compound	space group	theory	binding energy of the lowest direct exciton [eV]	energy of the lowest bright exciton [eV]	refractive index at 589 nm with excitons	experiment
antiferroelectric NaCN	Pmmn	HSE06+BSE	2.779	4.184	1.648	NaCN (B1, Fm-3m): refractive index 1.452 (at 589 nm)